Simulation summary

crystal	symmetry	method	hole density-of-states effective mass [m_0]	Nv at 300 K [cm^-3]	VB1–VB2 splitting [eV]
CdC2O4·3H2O	P-1, No. 2	r2SCAN+rVV10	12	1e+21	0.00